Relaxed structures from a DFT study of interstitial Be at the 30° Shockley partial in Si (Fd-3m)

They can include metastable forms and reference structures, such as a clean host or a free molecule. Learned potentials proposed many of the starting structures, and made any amorphous part.

The defect in the perfect supercell (BeSi576, charge +2), relaxed in r2SCAN:
577
Lattice="20.0042 -18.8602 0 20.0042 18.8602 0 0 0 15.3993" pbc="T T T"
Si 20.005 -16.502 -0.001
Si 22.227 -15.718 0.001
Si 15.558 -13.359 -0.001
Si 22.227 -13.358 -0.001
Si 17.78 -12.575 0.001
Si 24.45 -12.574 0.001
Si 11.114 -10.214 0
Si 17.781 -10.215 -0.001
Si 13.335 -9.431 0.001
Si 20.002 -9.432 0.001
Si 26.674 -9.431 0.001
Si 13.336 -7.071 -0.001
Si 20.001 -7.072 0
Si 8.891 -6.288 0.001
Si 15.558 -6.288 0
Si 22.221 -6.288 0.002
Si 28.904 -6.28 0.008
Si 8.892 -3.928 -0.001
Si 15.559 -3.928 -0.001
Si 22.225 -3.928 -0.001
Si 35.569 -3.943 0.005
Si 31.112 -3.157 0.008
Si 4.445 -3.144 0.001
Si 11.113 -3.145 0.001
Si 17.781 -3.145 0
Si 24.447 -3.144 0
Si 4.446 -0.784 -0.001
Si 11.114 -0.785 -0.001
Si 17.782 -0.786 0
Si 24.449 -0.784 -0.001
Si 37.786 -0.787 0
Si -0.001 -0.002 0.001
Si 6.668 -0.001 0.001
Si 13.336 -0.002 0.001
Si 20.004 -0.002 0.001
Si 26.671 0.001 0
Si 33.34 -0.004 0.001
Si 6.669 2.359 0
Si 13.337 2.358 0
Si 20.005 2.358 0
Si 26.672 2.361 0
Si 33.34 2.357 -0.001
Si 8.891 3.143 0.001
Si 15.56 3.14 0.002
Si 22.227 3.142 0.001
Si 28.893 3.147 0.002
Si 35.562 3.141 0
Si 8.893 5.503 0
Si 15.561 5.499 0.004
Si 22.228 5.502 0
Si 28.895 5.505 0.001
Si 11.116 6.285 0.003
Si 17.782 6.286 0.003
Si 24.449 6.286 0.001
Si 31.117 6.286 0.001
Si 11.13 8.645 0.005
Si 17.782 8.646 0.003
Si 24.451 8.646 0
Si 13.352 9.426 0.029
Si 20.004 9.429 0.003
Si 26.672 9.43 0.001
Si 13.357 11.774 0.026
Si 20.008 11.789 0.003
Si 26.674 11.789 -0.001
Si 15.567 12.558 0.028
Si 22.229 12.572 0.002
Si 22.227 14.932 0
Si 17.782 15.713 0.003
Si 18.892 -15.718 1.925
Si 18.893 -13.358 1.924
Si 25.562 -13.358 1.924
Si 14.446 -12.575 1.925
Si 21.115 -12.575 1.925
Si 14.447 -10.215 1.924
Si 21.116 -10.215 1.923
Si 27.787 -10.215 1.924
Si 10.002 -9.431 1.926
Si 16.669 -9.431 1.925
Si 23.338 -9.431 1.924
Si 10.002 -7.071 1.924
Si 16.669 -7.072 1.924
Si 23.341 -7.072 1.921
Si 30.022 -7.07 1.927
Si 12.224 -6.288 1.925
Si 18.89 -6.288 1.926
Si 25.565 -6.288 1.92
Si 32.249 -6.302 1.935
Si 5.557 -3.928 1.924
Si 12.225 -3.928 1.924
Si 18.892 -3.928 1.924
Si 25.56 -3.929 1.922
Si 32.232 -3.943 1.928
Si 7.779 -3.145 1.926
Si 14.447 -3.145 1.925
Si 21.114 -3.144 1.925
Si 27.781 -3.143 1.925
Si 34.451 -3.147 1.923
Si 1.112 -0.784 1.924
Si 7.78 -0.785 1.924
Si 14.448 -0.785 1.924
Si 21.115 -0.785 1.924
Si 27.784 -0.784 1.922
Si 34.452 -0.787 1.924
Si 3.334 -0.001 1.926
Si 10.002 -0.002 1.926
Si 16.67 -0.003 1.926
Si 23.337 -0.001 1.925
Si 30.007 -0.005 1.921
Si 36.674 -0.002 1.926
Si 3.335 2.359 1.924
Si 10.003 2.358 1.925
Si 16.672 2.356 1.925
Si 23.338 2.359 1.924
Si 30.007 2.357 1.922
Si 36.675 2.358 1.924
Si 5.557 3.142 1.926
Si 12.225 3.14 1.927
Si 18.893 3.142 1.926
Si 25.56 3.144 1.926
Si 32.228 3.141 1.925
Si 12.228 5.499 1.927
Si 18.895 5.501 1.926
Si 25.561 5.503 1.925
Si 32.229 5.501 1.924
Si 7.78 6.285 1.926
Si 14.453 6.275 1.935
Si 21.116 6.285 1.927
Si 27.782 6.288 1.926
Si 14.457 8.629 1.94
Si 21.117 8.645 1.926
Si 27.784 8.647 1.925
Si 10.004 9.43 1.923
Si 16.675 9.426 1.934
Si 23.339 9.429 1.927
Si 16.689 11.786 1.939
Si 23.342 11.789 1.925
Si 18.905 12.571 1.935
Si 25.563 12.573 1.926
Si 18.896 14.931 1.927
Si 21.117 15.716 1.927
Si 20.005 -16.501 3.849
Si 15.559 -13.358 3.849
Si 22.227 -13.358 3.849
Si 17.78 -12.575 3.85
Si 24.449 -12.575 3.85
Si 11.114 -10.215 3.849
Si 17.781 -10.215 3.848
Si 24.45 -10.215 3.848
Si 20.003 -9.431 3.849
Si 26.672 -9.432 3.849
Si 13.335 -7.071 3.849
Si 20.004 -7.072 3.847
Si 26.674 -7.072 3.846
Si 15.556 -6.288 3.85
Si 22.226 -6.288 3.847
Si 28.896 -6.288 3.846
Si 8.891 -3.928 3.85
Si 15.558 -3.928 3.849
Si 22.226 -3.928 3.848
Si 28.896 -3.929 3.847
Si 35.565 -3.93 3.847
Si 24.448 -3.144 3.848
Si 31.118 -3.146 3.846
Si 4.446 -0.785 3.85
Si 11.114 -0.785 3.85
Si 17.782 -0.785 3.85
Si 24.449 -0.784 3.847
Si 31.118 -0.786 3.846
Si 37.786 -0.785 3.849
Si 26.671 0 3.848
Si 33.34 -0.001 3.849
Si 6.669 2.358 3.849
Si 26.672 2.36 3.848
Si 33.34 2.359 3.848
Si 28.894 3.143 3.847
Si 35.562 3.142 3.85
Si 8.892 5.501 3.849
Si 28.895 5.503 3.848
Si 31.117 6.286 3.85
Si 11.116 8.645 3.848
Si 22.227 -15.718 3.85
Si 13.335 -9.431 3.85
Si 8.891 -6.288 3.851
Si 4.447 -3.144 3.851
Si 11.113 -3.145 3.851
Si 17.78 -3.145 3.85
Si 0 -0.001 3.851
Si 6.668 -0.001 3.851
Si 13.336 -0.003 3.851
Si 20.003 -0.001 3.85
Si 13.338 2.357 3.85
Si 20.005 2.359 3.85
Si 8.891 3.142 3.851
Si 15.562 3.135 3.854
Si 22.227 3.143 3.851
Si 15.565 5.491 3.855
Si 22.228 5.502 3.85
Si 11.114 6.285 3.851
Si 17.785 6.282 3.854
Si 24.449 6.287 3.851
Si 17.787 8.642 3.855
Si 24.45 8.647 3.85
Si 13.34 9.425 3.858
Si 20.008 9.427 3.854
Si 26.672 9.431 3.851
Si 13.341 11.785 3.858
Si 20.016 11.787 3.855
Si 26.673 11.79 3.85
Si 15.564 12.57 3.857
Si 22.235 12.572 3.854
Si 22.23 14.932 3.85
Si 17.782 15.715 3.851
Si 18.892 -15.718 5.775
Si 18.892 -13.358 5.774
Si 25.561 -13.359 5.774
Si 14.447 -12.574 5.775
Si 21.114 -12.575 5.775
Si 14.448 -10.215 5.774
Si 21.115 -10.215 5.773
Si 27.784 -10.215 5.773
Si 10.002 -9.431 5.775
Si 16.669 -9.431 5.775
Si 23.336 -9.431 5.774
Si 10.003 -7.071 5.774
Si 16.669 -7.071 5.772
Si 23.336 -7.072 5.771
Si 30.009 -7.073 5.768
Si 12.225 -6.288 5.776
Si 18.89 -6.288 5.772
Si 25.557 -6.287 5.77
Si 32.23 -6.289 5.77
Si 5.558 -3.928 5.775
Si 12.225 -3.928 5.774
Si 18.892 -3.928 5.773
Si 25.56 -3.928 5.771
Si 32.231 -3.93 5.768
Si 7.78 -3.145 5.776
Si 14.447 -3.145 5.776
Si 21.113 -3.144 5.773
Si 27.782 -3.143 5.771
Si 34.452 -3.145 5.772
Si 1.112 -0.785 5.774
Si 7.78 -0.785 5.774
Si 14.448 -0.785 5.775
Si 21.115 -0.785 5.773
Si 27.783 -0.784 5.771
Si 34.452 -0.785 5.773
Si 3.334 -0.001 5.776
Si 10.002 -0.002 5.776
Si 16.671 -0.003 5.778
Si 23.337 -0.001 5.774
Si 30.004 0.002 5.77
Si 36.674 -0.001 5.775
Si 3.335 2.359 5.774
Si 10.003 2.358 5.774
Si 16.672 2.356 5.779
Si 23.338 2.359 5.774
Si 30.006 2.362 5.771
Si 36.675 2.359 5.774
Si 5.556 3.142 5.775
Si 12.226 3.14 5.776
Si 18.894 3.141 5.778
Si 25.56 3.144 5.774
Si 32.228 3.143 5.774
Si 12.227 5.5 5.774
Si 18.895 5.501 5.778
Si 25.561 5.504 5.774
Si 32.229 5.503 5.773
Si 7.779 6.285 5.775
Si 14.451 6.278 5.777
Si 21.117 6.285 5.778
Si 27.782 6.288 5.773
Si 14.452 8.636 5.777
Si 21.118 8.645 5.778
Si 27.784 8.647 5.774
Si 10.002 9.427 5.772
Si 16.672 9.427 5.779
Si 23.34 9.429 5.778
Si 16.681 11.788 5.777
Si 23.342 11.789 5.779
Si 18.901 12.571 5.777
Si 25.563 12.572 5.778
Si 18.895 14.932 5.774
Si 21.117 15.716 5.776
Si 20.004 -16.501 7.699
Si 22.226 -15.718 7.7
Si 15.559 -13.358 7.698
Si 22.226 -13.359 7.699
Si 17.78 -12.574 7.7
Si 24.448 -12.575 7.7
Si 11.114 -10.214 7.699
Si 17.781 -10.215 7.698
Si 24.447 -10.216 7.697
Si 13.336 -9.431 7.7
Si 20.003 -9.432 7.699
Si 26.669 -9.432 7.698
Si 13.337 -7.071 7.699
Si 19.999 -7.072 7.696
Si 26.665 -7.073 7.694
Si 8.892 -6.288 7.701
Si 15.559 -6.288 7.7
Si 22.218 -6.288 7.694
Si 28.886 -6.289 7.685
Si 8.892 -3.928 7.7
Si 15.559 -3.929 7.699
Si 22.224 -3.928 7.697
Si 28.893 -3.927 7.694
Si 35.566 -3.93 7.694
Si 4.445 -3.145 7.701
Si 11.114 -3.145 7.701
Si 17.781 -3.146 7.7
Si 24.445 -3.144 7.696
Si 31.114 -3.135 7.685
Si 4.445 -0.785 7.7
Si 11.114 -0.785 7.7
Si 17.783 -0.787 7.7
Si 24.448 -0.784 7.697
Si 31.116 -0.777 7.694
Si 37.786 -0.785 7.699
Si 0 -0.001 7.7
Si 6.668 -0.002 7.701
Si 13.336 -0.002 7.701
Si 20.004 -0.002 7.7
Si 26.67 0.002 7.696
Si 33.339 0.001 7.698
Si 6.668 2.358 7.699
Si 13.338 2.358 7.7
Si 20.006 2.358 7.7
Si 26.671 2.362 7.697
Si 33.34 2.361 7.697
Si 8.891 3.141 7.7
Si 15.559 3.142 7.704
Si 22.227 3.142 7.701
Si 28.892 3.149 7.695
Si 35.562 3.143 7.7
Si 8.891 5.501 7.699
Si 15.56 5.502 7.705
Si 22.229 5.502 7.701
Si 28.894 5.507 7.697
Si 11.114 6.283 7.7
Si 17.782 6.285 7.704
Si 24.45 6.286 7.701
Si 31.117 6.286 7.7
Si 11.116 8.642 7.694
Si 17.782 8.645 7.704
Si 24.451 8.646 7.701
Si 13.34 9.419 7.7
Si 20.004 9.429 7.704
Si 26.673 9.429 7.701
Si 13.357 11.773 7.665
Si 20.004 11.789 7.705
Si 26.675 11.789 7.701
Si 15.569 12.571 7.7
Si 22.227 12.572 7.704
Si 22.227 14.932 7.7
Si 17.783 15.715 7.7
Si 18.893 -15.717 9.625
Si 18.893 -13.358 9.624
Si 25.559 -13.36 9.623
Si 14.447 -12.574 9.625
Si 21.114 -12.575 9.625
Si 14.448 -10.214 9.624
Si 21.115 -10.215 9.623
Si 27.778 -10.218 9.622
Si 10.003 -9.431 9.626
Si 16.67 -9.431 9.625
Si 23.337 -9.432 9.624
Si 10.004 -7.072 9.625
Si 16.671 -7.072 9.624
Si 23.326 -7.072 9.617
Si 29.995 -7.079 9.605
Si 12.226 -6.288 9.626
Si 18.892 -6.288 9.625
Si 25.542 -6.287 9.613
Si 32.244 -6.299 9.596
Si 5.558 -3.928 9.625
Si 12.226 -3.929 9.624
Si 18.893 -3.929 9.624
Si 25.554 -3.928 9.62
Si 32.233 -3.916 9.603
Si 7.78 -3.145 9.626
Si 14.447 -3.145 9.625
Si 21.114 -3.145 9.624
Si 27.772 -3.136 9.614
Si 34.455 -3.137 9.615
Si 1.111 -0.785 9.624
Si 7.78 -0.785 9.624
Si 14.448 -0.786 9.624
Si 21.116 -0.785 9.624
Si 27.781 -0.778 9.62
Si 34.452 -0.779 9.622
Si 3.333 -0.002 9.626
Si 10.002 -0.001 9.626
Si 16.67 -0.002 9.626
Si 23.337 -0.001 9.624
Si 30 0.014 9.614
Si 36.675 0.001 9.625
Si 3.334 2.358 9.624
Si 10.003 2.358 9.624
Si 16.672 2.357 9.626
Si 23.339 2.359 9.624
Si 30.003 2.37 9.618
Si 36.675 2.361 9.623
Si 5.556 3.141 9.625
Si 12.226 3.141 9.626
Si 18.893 3.142 9.627
Si 25.561 3.143 9.625
Si 32.229 3.143 9.624
Si 12.226 5.501 9.624
Si 18.894 5.501 9.627
Si 25.562 5.503 9.624
Si 32.23 5.503 9.624
Si 7.778 6.283 9.625
Si 14.447 6.289 9.631
Si 21.116 6.285 9.627
Si 27.784 6.286 9.625
Si 21.117 8.645 9.627
Si 27.785 8.646 9.625
Si 14.447 8.651 9.634
Si 9.996 9.423 9.615
Si 16.67 9.429 9.631
Si 23.339 9.429 9.627
Si 16.663 11.787 9.634
Si 23.34 11.789 9.626
Si 18.888 12.572 9.631
Si 25.562 12.573 9.626
Si 18.893 14.931 9.624
Si 21.115 15.715 9.626
Si 20.003 -16.503 11.549
Si 15.56 -13.355 11.549
Si 22.224 -13.361 11.549
Si 11.114 -10.215 11.549
Si 17.782 -10.214 11.549
Si 24.445 -10.222 11.549
Si 20.004 -9.431 11.55
Si 26.665 -9.44 11.55
Si 13.337 -7.072 11.549
Si 20.004 -7.071 11.549
Si 26.622 -7.086 11.541
Si 22.225 -6.288 11.549
Si 28.854 -6.3 11.544
Si 8.892 -3.928 11.549
Si 15.559 -3.929 11.549
Si 22.225 -3.928 11.548
Si 28.877 -3.918 11.54
Si 35.564 -3.924 11.541
Si 24.446 -3.144 11.548
Si 31.116 -3.108 11.546
Si 4.446 -0.785 11.549
Si 11.114 -0.785 11.549
Si 17.782 -0.786 11.549
Si 24.449 -0.784 11.548
Si 37.785 -0.785 11.549
Si 31.114 -0.737 11.542
Si 26.67 0.001 11.548
Si 33.345 0.007 11.55
Si 6.668 2.359 11.549
Si 13.338 2.358 11.55
Si 20.005 2.358 11.55
Si 26.672 2.36 11.548
Si 33.345 2.365 11.549
Si 28.894 3.143 11.55
Si 8.89 5.502 11.549
Si 28.895 5.503 11.549
Si 11.109 8.641 11.541
Si 26.674 11.789 11.55
Si 22.227 14.932 11.55
Si 22.225 -15.72 11.55
Si 17.782 -12.573 11.55
Si 24.445 -12.579 11.55
Si 13.336 -9.432 11.55
Si 8.892 -6.288 11.55
Si 15.559 -6.288 11.55
Si 4.445 -3.144 11.55
Si 11.114 -3.145 11.55
Si 17.781 -3.145 11.55
Si -0.002 -0.002 11.55
Si 6.668 -0.001 11.55
Si 13.336 -0.002 11.55
Si 20.004 -0.002 11.55
Si 8.89 3.142 11.551
Si 15.559 3.142 11.552
Si 22.227 3.142 11.55
Si 35.566 3.146 11.55
Si 15.56 5.501 11.553
Si 22.228 5.502 11.55
Si 11.114 6.281 11.551
Si 17.782 6.285 11.553
Si 24.45 6.286 11.551
Si 31.117 6.285 11.55
Si 17.782 8.645 11.554
Si 24.451 8.646 11.55
Si 13.328 9.422 11.567
Si 20.004 9.429 11.553
Si 26.673 9.429 11.551
Si 13.344 11.781 11.586
Si 20.005 11.788 11.553
Si 15.56 12.58 11.566
Si 22.227 12.572 11.552
Si 17.783 15.716 11.551
Si 31.362 -5.676 11.979
Si 18.891 -15.72 13.475
Si 18.892 -13.359 13.474
Si 25.563 -13.356 13.474
Si 14.447 -12.574 13.475
Si 21.114 -12.576 13.475
Si 14.448 -10.215 13.474
Si 21.114 -10.216 13.474
Si 27.79 -10.208 13.475
Si 10.002 -9.431 13.475
Si 16.67 -9.431 13.475
Si 23.336 -9.432 13.475
Si 10.003 -7.072 13.474
Si 16.67 -7.072 13.474
Si 23.332 -7.072 13.477
Si 30.028 -7.079 13.495
Si 12.225 -6.288 13.475
Si 18.892 -6.288 13.475
Si 25.551 -6.289 13.478
Si 5.557 -3.928 13.474
Si 12.225 -3.929 13.474
Si 18.893 -3.929 13.474
Si 25.556 -3.929 13.472
Si 32.244 -3.949 13.499
Si 34.462 -3.157 13.475
Si 7.779 -3.145 13.475
Si 14.447 -3.145 13.475
Si 21.114 -3.145 13.474
Si 27.774 -3.138 13.47
Si 1.112 -0.784 13.474
Si 7.78 -0.785 13.474
Si 14.448 -0.785 13.474
Si 21.116 -0.785 13.474
Si 27.782 -0.78 13.472
Si 34.447 -0.793 13.475
Si 3.334 0 13.475
Si 10.002 -0.001 13.475
Si 16.67 -0.002 13.475
Si 23.337 -0.001 13.474
Si 30.003 0.007 13.478
Si 36.67 -0.006 13.475
Si 3.335 2.36 13.474
Si 10.003 2.358 13.474
Si 16.672 2.357 13.475
Si 23.339 2.359 13.474
Si 30.005 2.364 13.477
Si 36.673 2.356 13.474
Si 5.558 3.144 13.475
Si 12.225 3.142 13.475
Si 18.893 3.142 13.476
Si 25.56 3.143 13.475
Si 32.229 3.143 13.475
Si 12.227 5.502 13.476
Si 18.894 5.502 13.476
Si 25.561 5.503 13.474
Si 32.229 5.502 13.474
Si 7.783 6.29 13.475
Si 14.449 6.285 13.48
Si 21.116 6.286 13.476
Si 27.783 6.287 13.475
Si 14.446 8.644 13.492
Si 21.117 8.645 13.476
Si 27.784 8.646 13.474
Si 10.017 9.422 13.475
Si 16.668 9.43 13.478
Si 23.339 9.429 13.476
Si 16.671 11.791 13.491
Si 23.34 11.789 13.475
Si 18.893 12.571 13.479
Si 25.562 12.573 13.475
Si 18.893 14.931 13.476
Si 21.115 15.716 13.475
Be 32.345 -6.37 13.673
Si 24.451 -10.214 15.398
Si 26.681 -7.073 15.393
Si 28.887 -3.924 15.394
Si 31.121 -0.793 15.394
